Calculated properties

According to optB88-vdW//r2SCAN+rVV10, the reaction O-[C3H9Si]* + MoO2Cl2 → O-MoOCl2(O[C3H9Si])* at a full inhibitor layer of (dimethylamino)trimethylsilane (bound by SiMe3(NMe2) + H* → SiC3H9* + C2H7N; 3.1 per nm²), less one molecule per cell, on HfO2(-111) (monoclinic, hydroxylated, terminal OH 2.3/nm², bridging OH 2.3/nm²) (supercell area of 1.31 nm²) (remark: not checked against measurements; the reference layer relaxed to a lower form) has a reaction energy (from the separated reactants to the adsorbed products) of -1.89 eV.
According to r2SCAN+rVV10, the reaction OMe* + MoCl5 → Cl* + MoCl4(OMe) on (101)-oriented α-cristobalite SiO2 capped with 4.9 OCH3 per nm² of surface (supercell area of 1.63 nm²) (remark: not checked against measurements) has a reaction energy (from the separated reactants to the adsorbed products) of -0.69 eV, a reaction energy (from the separated reactants to the separated products) of -0.02 eV and a desorption energy of the gaseous product of 0.68 eV.